DFT results

| Compound | Case | Functional | Remark | Result |
|---|---|---|---|---|
| amorphous In-Ga oxide (In:Ga = 2:1) | Ga atom (neighbours O at 1.83, 1.83, 1.85 and 1.89 Å; nearest metal Ga at 3.06 Å; 2.13 Å from the defect) at an O vacancy (charge +2; the missing O was bonded to 3 In and 1 Ga; nearest metals In at 2.1 Å, Ga at 2.1 Å, In at 2.4 Å, In at 2.7 Å and Ga at 3.1 Å) | HSE06 on r2SCAN geometries | such values missed their lab check; a learned potential made the glass; the sign means little, as η is near 1 | C_Q (e²qQ/h) of ⁷¹Ga -9.4 MHz; η (EFG) 0.97 |
| gaseous GaCl2(NMe2) | name: dichloro(dimethylamido)gallium | binary-encounter-Bethe (BEB) theory on Hartree-Fock orbitals with an ωB97M-V threshold | not checked against measurements | Maxwellian electron-impact ionization rate coefficient at Te = 2 eV 3.5e-16 m³/s; Maxwellian electron-impact ionization rate coefficient at Te = 3 eV 2.8e-15 m³/s; Maxwellian electron-impact ionization rate coefficient at Te = 5 eV 1.9e-14 m³/s; Maxwellian electron-impact ionization rate coefficient at Te = 10 eV 1.1e-13 m³/s |